Compound & Space group & Theory & Remark & Mixing enthalpy with respect to Pmmm Cr$_2$FeAl and Pmmm Re$_2$FeAl [meV per atom] \\
\hline
Cr$_3$ReFe$_2$Al$_2$ & Fmmm, No. 69 & AM05 & doubtful: it includes the strain energy of another functional's geometry & -46.77 \\